First-principles data

| compound | symmetry | system | functional | specific surface energy [J/m²] |
|---|---|---|---|---|
| Ti2C | R-3m | (10-11) surface, ending in Ti over C | r2SCAN | 2.62 |
| LaRhGe3 | I4mm | (100) surface, ending in LaRhGe3 over LaRhGe3 | r2SCAN | 1.03 |
| Y2AuIn | P4/mmm | (100) surface, ending in half a plane of Y over AuIn | r2SCAN | 1.35 |
| Rb$_2$Co$_3$S$_4$(112) slab | No. 72 | outermost layer half a layer of Co, subsurface RbS | r2SCAN | 0.47 |
| BaLaAgTe$_3$(010) slab | No. 63 | outermost layer Ba, subsurface 2 Te | r2SCAN+rVV10 | 0.56 |
| Ag$_2$Ga$_2$Te$_3$S(001) slab | No. 5 | outermost layer half a layer of Te, subsurface Ag | r2SCAN+rVV10 | 0.55 |
| Ca3Ag3Al | C2/m | (100) surface, ending in Ca over Ag | r2SCAN | 0.77 |
| V$_2$MoO$_8$(150) slab | No. 35 | outermost layer half a layer of O, subsurface O | r2SCAN+rVV10 | 0.51 |